First-principles data

scandium tantalate [P2_1], (100) biaxial strain, ε = +3%; LDA; hole effective mass (harmonic mean over directions): 1.027 mₑ; strain energy E_s: 24.00 meV per atom; average in-plane stress (tensile positive): 11.69 GPa
CdMgO3Zn [Cm]; LDA; hole effective mass (harmonic mean over directions): 0.469 mₑ